crystal	symmetry	system	functional	result
(010) Nb2WMo2 surface	Fmm2, no. 42	6.8 Å film	MACE-MPA-0 (machine-learned potential)	E_surf 2.58 J/m²
(110) ordered Ge0.5Si0.5O2 surface	C222_1, no. 20	15.2 Å film	PBE	mean NN distance 1.653 Å; vertical distance between the film's topmost and bottommost nuclei 14.05 Å; shortest interatomic distance 1.610 Å